Compound & Symmetry & Functional & a [angstrom] & Length of lattice vector c [angstrom] & Calculated density [g/cm3] & Average nearest-neighbour interatomic distance [angstrom] \\
\hline
trigonal GeSi₅C₅Sn & P3m1, trigonal & rev-vdW-DF2 & 3.090 & 18.86 & 4.171 & 1.970 \\